{"formula": "MgNi3B2", "sg": "P6422", "xc": "r2SCAN", "number of electrons in occupied 3d states per Ni atom": 8.8, "DOS-weighted average of E − E_F over occupied Ni 3d states [eV]": -2.62, "number of electrons in occupied 2p states per B atom": 2.9, "DOS-weighted average of E − E_F over occupied B 2p states [eV]": -4.78}
{"formula": "Ca2YRuO6", "sg": "P21/c", "case": "recoil-free γ-ray resonance absorption by ruthenium-99", "xc": "r2SCAN", "Ru Mössbauer isomer shift with respect to ruthenium metal [mm/s]": 0.07, "eQV_zz(Ru) [mm/s]": -0.11, "V_zz at the Ru nucleus [×10²¹ V/m²]": -1.46, "η_Q(Ru)": 0.71}